At the r²SCAN+rVV10 level, the reaction HF(g) → F(surface) + 1/2 H2(g) on silicon (100) surface, initially bare with p(2×2) buckled dimers, with 5.1 × 10¹⁴ F atoms/cm² adsorbed (in-plane supercell area: 1.18 nm2) (remark: this method missed its lab check on metals) shows an integral reaction energy at this coverage, averaged from zero coverage of -2.06 eV.